Calculated properties

* amorphous InGaZnO4 of low density (5.53 g/cm³), O atom (bonded to 2 Ga and 1 Zn; 2.95 Å from the defect) at an O vacancy (charge +2; the missing O was bonded to 3 In and 1 Ga; nearest metals Ga at 2.1 Å, In at 2.4 Å, In at 2.4 Å, In at 2.6 Å and In at 3.1 Å): HSE06 on r2SCAN geometries (remark: such values missed their lab check; a learned potential made the glass) ¹⁷O C_Q 4.96 MHz